DFT results

compound	space group	case	functional	calculated energy gap [eV]
BaIn2TeSe3	C2	-3% biaxial strain in the (100) plane, other dimensions held	HISS+SOC	2.51